DFT results

Crystal, Case, Theory, Remark, Result
Al(CH3)3(a) → Al(CH3)2(a) + CH3(a) on oxygen-precovered molybdenum (110) at 6.2 O nm⁻², 1.12 nm² of surface per periodic cell, r2SCAN+rVV10//rev-vdW-DF2, the same calculation in rev-vdW-DF2 missed its lab check on clean surfaces' barriers, TS energy vs. gas-phase reactant -1.55 eV
vapor-phase conversion of SiH3N(CH3)2 and SnCl4 into SiH2ClN(CH3)2 and SnHCl3 by exchange of ligands, -, PW6B95-D3(BJ)//ωB97X-D3(BJ), not checked against measurements, activation enthalpy ΔH‡ at 298 K for the singlet pathway from isolated reactants 76.8 kJ mol⁻¹
a-In–Ga–Zn–O with cation ratio In:Ga:Zn = 2:1:2, "O atom (bonded to 3 In and 1 Zn; 3.07 Å from the defect) at an O vacancy (charge 0; the missing O was bonded to 2 In and 1 Zn; nearest metals In at 1.7 Å, In at 1.9 Å, Zn at 2.0 Å, Zn at 2.9 Å and Ga at 3.6 Å)", r2SCAN meta-GGA, "such values missed their lab check; a learned potential made the glass; the sign means little, as η is near 1", NQCC C_Q for ¹⁷O -1.99 MHz; electric field gradient asymmetry parameter 0.96
amorphous SiO2 with 2.1 OSiMe3 and 2.1 OH per nm², "C atom (in C2HF3O2; bonded to 3 F and C) of reacted CF3COOH (turned into C3H4F3O2 (with CH3 from the slab, on Si)), coverage 0.69 per nm²", PBEsol ΔSCF on r2SCAN+rVV10 geometries, "its lab check passed, but had no case like this; one small patch, and a learned potential made the glass; the surface is metastable, as it has a lower form; other products may be lower", "C 1s BE (vs. E_vac of the adsorbate-free surface, one-point calibration to experiment) 296.82 eV"